DFT results

RaCuSF in #129; r²SCAN; field gradient Vzz (S) -1.51 ×10²¹ V/m²; field gradient's asymmetry (S) 0.00; quadrupole coupling size (S) 2.53 MHz; highest NQR line (S) 1.26 MHz; field gradient Vzz (F) 1.40 ×10²¹ V/m²; field gradient's asymmetry (F) 0.00
Th₃Bi₂N₂ in #12; r²SCAN+rVV10; field gradient Vzz (Bi) 31.6 ×10²¹ V/m²; field gradient's asymmetry (Bi) 0.02; quadrupole coupling size (Bi) 322 MHz; highest NQR line (Bi) 53.7 MHz; field gradient Vzz (N) -0.85 ×10²¹ V/m²; field gradient's asymmetry (N) 0.10
Hf3NiPd3As4 in Pm; r²SCAN; field gradient Vzz (Ni) 1.20 ×10²¹ V/m²; field gradient's asymmetry (Ni) 0.32; quadrupole coupling size (Ni) 4.69 MHz; highest NQR line (Ni) 2.39 MHz
D022 NbPd3 in I4/mmm; r²SCAN; field gradient Vzz (Nb) -2.28 ×10²¹ V/m²; field gradient's asymmetry (Nb) 0.00; quadrupole coupling size (Nb) 17.7 MHz; highest NQR line (Nb) 2.95 MHz
Sc₄Rh₂CuZn in #166; r²SCAN; field gradient Vzz (Zn) -0.18 ×10²¹ V/m²; field gradient's asymmetry (Zn) 0.00; quadrupole coupling size (Zn) 0.534 MHz; highest NQR line (Zn) 0.160 MHz
CaZnOS in Pnma; r²SCAN; field gradient Vzz (Ca) -3.47 ×10²¹ V/m²; field gradient's asymmetry (Ca) 0.70; quadrupole coupling size (Ca) 3.43 MHz; highest NQR line (Ca) 0.696 MHz; field gradient Vzz (Zn) -5.82 ×10²¹ V/m²; field gradient's asymmetry (Zn) 0.49
C4H8CrO5 in C2/c; r²SCAN+U+rVV10; field gradient Vzz (Cr) -4.06 ×10²¹ V/m²; field gradient's asymmetry (Cr) 0.56; quadrupole coupling size (Cr) 14.7 MHz; highest NQR line (Cr) 7.74 MHz
MgAg₂Zn₂Ga₂ in #12; r²SCAN; field gradient Vzz (Mg) -0.71 ×10²¹ V/m²; field gradient's asymmetry (Mg) 0.44; quadrupole coupling size (Mg) 3.41 MHz; highest NQR line (Mg) 0.988 MHz; field gradient Vzz (Ag) -4.75 ×10²¹ V/m²; field gradient's asymmetry (Ag) 0.12